Simulation summary

Ni5SnS2 (I4/mmm); MACE-MPA-0 (machine-learned potential) (remark: doubtful: it includes the strain energy of another functional's geometry); formation energy per atom: -0.3 eV atom⁻¹
La2Cr3Si (P63/mmc); MACE-MPA-0 (machine-learned potential); formation energy per atom: 0.1 eV atom⁻¹
tetragonal PdScSn₂ (P4/nmm); PET-OMat-S (machine-learned potential); formation energy per atom: -0.6 eV atom⁻¹
tetragonal FO₄SeTl₃ (I4/mcm); DFT-r2SCAN; formation energy per atom: -1.1 eV atom⁻¹